Formula; Space group; Case; Method; Result
gallium(III) antimonide-I; -; oxygen-on-antimony substitution, defect formation energy minimized over growth conditions; r²SCAN+rVV10 with HSE06 band edges; "formation energy (charge -1, Fermi level at VBM) 3.33 eV; formation energy (charge -2, Fermi level at VBM) 3.99 eV; formation energy (charge -3, Fermi level at VBM) 4.81 eV"
Y2OS2; P21/c; nitrogen-on-oxygen substitution, defect formation energy minimized over growth conditions; r²SCAN with HSE06 band edges; "formation energy (charge +3, Fermi level at VBM) 0.03 eV; formation energy (charge +2, Fermi level at VBM) 0.24 eV; formation energy (charge +1, Fermi level at VBM) 0.66 eV; formation energy (charge -1, Fermi level at VBM) 2.53 eV"